Simulation summary

We ran TPSS on Pb2Se3S (Fmm2, no. 42) and found that its heat of formation is -0.37 eV/atom.

We ran PBEsol on Cu2AgZn intermetallic (Pm, no. 6) and found that its heat of formation is 0.00 eV/atom.

We ran HSE06 on the ruthenium aluminum silicide Ru2AlSi (Fm-3m, no. 225) and found that its heat of formation is -0.92 eV/atom.

When HgAg2SiSe3Te (Cm, no. 8) is calculated with HSE06, the heat of formation is -0.32 eV/atom.

We ran PBEsol on YInCu2O4 (P-6m2) (2 + 2 superlattice) and found that its heat of formation is -1.81 eV/atom.

When SnGa4Sb2Te (I-42m, no. 121) is calculated with PET-OMAD-S (machine-learned potential), the heat of formation is -0.13 eV/atom.

When the yttrium gallium aluminum nitride YGa6AlN8 (P-42m, no. 111) is calculated with PET-OMAD-S (machine-learned potential), the heat of formation is -0.78 eV/atom.

When Sr2SH2 (P-3m1, no. 164) is calculated with r2SCAN, the heat of formation is -1.36 eV/atom.

We ran r2SCAN on NaLi2Bi intermetallic (R3m, no. 160) and found that its heat of formation is -0.55 eV/atom.

When CaAgCu4 (F-43m) is calculated with HSE06 (remark: doubtful: it includes the strain energy of another functional's geometry), the heat of formation is -0.10 eV/atom.

We ran LDA on Ba4As9P3 (P1, no. 1) (remark: doubtful: it includes the strain energy of another functional's geometry) and found that its heat of formation is -0.62 eV/atom.

When the titanium vanadium carbide Ti5VC3 (P31m, no. 157) is calculated with RPA@r2SCAN, the heat of formation is -0.60 eV/atom.

We ran PET-OMAD-S (machine-learned potential) on Ta3VC2 (Pm) and found that its heat of formation is -0.60 eV/atom.

We ran r2SCAN+D3(BJ)-ATM on zinc metasilicate (R3c, no. 161) and found that its heat of formation is -2.30 eV/atom. In the lab, ZnSiO3 (phase not stated) shows a formation enthalpy of -294.6 kcal/mol (298 K).

We ran SG4 on Pt2Ir2Ca4C3N (Fmmm, no. 69) and found that its heat of formation is -0.25 eV/atom.

When ScPb2TaO6 (Amm2) is calculated with LAK (remark: doubtful: it includes the strain energy of another functional's geometry), the heat of formation is -2.69 eV/atom.

We ran LDA on MgHfPdIn (F-43m) and found that its heat of formation is -0.42 eV/atom.

When chalcopyrite zinc silicon arsenide is calculated with PET-OMat-S (machine-learned potential), the heat of formation is -0.19 eV/atom. As measured, it has a formation enthalpy of -92.9 kJ/mol.

When SrGeP (P4/nmm, no. 129) is calculated with vdW-DF-cx (remark: doubtful: it includes the strain energy of another functional's geometry), the heat of formation is -0.77 eV/atom.

When the strontium ruthenium copper silicide SrRuCuSi2 (I-4m2, no. 119) is calculated with HSE06 (remark: doubtful: it includes the strain energy of another functional's geometry), the heat of formation is -0.44 eV/atom.

When the magnesium mercury oxide MgHg2O3 (P3m1, no. 156) is calculated with LDA (remark: doubtful: it includes the strain energy of another functional's geometry), the heat of formation is -1.20 eV/atom.

We ran OFR2 on the magnesium tungsten arsenide Mg3WAs3 (Cmcm, no. 63) and found that its heat of formation is -0.08 eV/atom.

When the niobium vanadium selenide NbV3Se10 (P1, no. 1) is calculated with PET-OMat-S (machine-learned potential), the heat of formation is -0.45 eV/atom.

When Mg3CdS3Se (R3m, no. 160) is calculated with LDA, the heat of formation is -1.23 eV/atom.

When the calcium aluminum titanium oxide CaAl2TiO6 (R3, no. 146) is calculated with r2SCAN+D3(BJ)-ATM (remark: doubtful: it includes the strain energy of another functional's geometry), the heat of formation is -3.32 eV/atom.

When LaCuO (P4/nmm) is calculated with r2SCAN, the heat of formation is -1.89 eV/atom.

We ran PBEsol on W5NbAl2 intermetallic (P-4m2, no. 115) and found that its heat of formation is -0.12 eV/atom.

We ran r2SCAN+rVV10 on LaPtNiAl intermetallic (R3m, no. 160) and found that its heat of formation is -0.84 eV/atom.

We ran mBEEF on Al3Ti3Si2C4 (P-3m1, no. 164) and found that its heat of formation is -0.35 eV/atom.

We ran HSE06 on GaV4GeC2 (P-6m2, no. 187) (remark: doubtful: it includes the strain energy of another functional's geometry) and found that its heat of formation is -0.61 eV/atom.

When Sc2LiGa3 intermetallic (P3m1, no. 156) is calculated with PET-MAD-S 1.6 (machine-learned potential), the heat of formation is -0.56 eV/atom.

When Au2Co4MnMgN2 (I4/mmm, no. 139) is calculated with HSE06, the heat of formation is -0.26 eV/atom.